First-principles data

DFT-HSE06 predicts that Cd2HfZrN4 (P2/m) has a lowest zone-center optical phonon frequency (negative if imaginary) of 69.46 cm⁻¹.
PET-OMat-S (machine-learned potential) predicts that In3AlAs4 (R-3m) has a cell volume per atom of 22.5 Å³ per atom.
PBEsol+SOC predicts that hcp Ni (P63/mmc) (+3% uniaxial deformation along [0001], cell otherwise fixed) has a DOS within ~0.2 eV of EF of 1.982 states/eV per atom, a largest on-site spin moment of 0.632 μB and a largest orbital moment magnitude on any atom of 0.049 μB. When unstrained Ni (fcc, Fm-3m) is measured, the ordered moment is 0.6 μB (for Ni, 0 K, neutron diffraction).
DFT-PBEsol predicts that Cr4Cd2CAs (P-3m1) (remark: not the ground state; doubtful) has a ΔEf of 0.23 eV per atom.
HSE06+D3(BJ) predicts that C11H6ClO3P (P-1) (at 3 gigapascals) has a calculated smallest direct gap of 3.177 eV.
PBEsol+DMFT predicts that MnAl5 (P-62m) has a max. long-lived d moment (PM state) of 0.328 μB, a largest instantaneous d-shell moment m_inst of 2.016 μB and a mass enhancement factor of 1.358.
DFT (LDA) predicts that BaAuZn2Ga (I4mm) has a DOS within ~0.2 eV of EF of 0.556 states/eV per atom.
DFT-HSE06 gives CsCl-type CsBr a calculated smallest direct gap of 5.522 eV. In experiments on CsBr (Pm-3m), the band gap is 7.3 eV.
optB88-vdW predicts that Sn2Sb2Te3S2 (Cm) has a calculated smallest direct gap of 0.374 eV.
LAK predicts that Mn2IrCo2PdGa2 (P-4m2) (at 2 GPa) has a DOS within ~0.2 eV of EF of 0.331 states/eV per atom, an electron spin polarization in an energy window around EF of 4.60 % and a largest on-site spin moment of 3.612 μB.
optB86b-vdW+U gives C17Fe5PdO16 (P-1) a calculated smallest direct gap of 1.770 eV.
LAK predicts that Na2TlAsO4 (I-42m) (cell parameters taken from Na2TlPO4) has an effective mass of electrons of 0.71 m0.
PBEsol0 gives C3H3IO2 (Cmce) (at 0.5 gigapascals) a calculated smallest direct gap of 4.298 eV.
SevenNet-0 (machine-learned potential) gives Be3CdHg3S7 (R3m) (-0.5% uniaxial strain along [0001]) a cell volume per atom of 21.2 Å³ per atom.
r2SCAN+SOC predicts that Ti6In2N (P-3m1) has a DOS within ~0.2 eV of EF of 1.079 states/eV per atom.
DFT-PBEsol gives CuPtAgAl (F-43m) (remark: without LO-TO splitting) a highest-frequency Γ mode without LO–TO splitting of 227 cm⁻¹.
PBEsol+DMFT predicts that Cr3Pd (Pm-3n) has a max. long-lived d moment (PM state) of 0.632 μB, a largest instantaneous d-shell moment m_inst of 2.187 μB and a mass enhancement factor of 1.651.
DFT-PBEsol predicts that Cu2MnCl4 (I-4) has a ΔEf of -0.68 eV per atom.
DFT-HSE06 gives kesterite-type Cu2HgSnSe4 a calculated E_gap of 0.25 eV. In the lab, Cu2HgSnSe4 (stannite, I-42m) shows a band gap of 0.17 eV (300 K, direct).
DFT-PBEsol predicts that CaMnO2 (P4/mmm) (remark: not the ground state) has a magnetic moment of 0.81 μB per atom.
DFT-r2SCAN gives Ga2AlN2P (Imm2) a cell parameter a of 3.396 Å, a b-axis lattice constant of 10.14 Å, a c-axis length of 4.792 Å, a theoretical density of 4.539 g/cm3, a nearest-neighbor distance averaged over all atoms of 1.989 Å and a distance from gallium to the closest atom in its first coordination shell of 1.970 Å.
GFN1-xTB (tight binding) gives Ge4Si5C3 (Pm) (at 8 gigapascals) a calculated E_gap of 0.00 eV.
DFT-PBEsol predicts that Mn2Ge (P63/mmc) ((0001)-plane biaxial strain: +0.75%) has a cell parameter a of 4.142 Å, a c-axis length of 4.970 Å, a theoretical density of 8.207 g/cm3, a nearest-neighbor distance averaged over all atoms of 2.423 Å, a distance from manganese to the closest atom in its first coordination shell of 2.392 Å and a maximum distance from Mn to its first-shell neighbors of 2.695 Å.
DFT-PBEsol gives MgMn2Hg2Te5 (Cm) a ΔEf of -0.18 eV per atom.